Computed values

Within optB88-vdW, MgCu2SiS2TeSe [P1] is found to have an energy of mixing from MgCu2SiS2Se2 and MgCu2SiS2Te2 in the C2 structure of 5.778 meV/atom.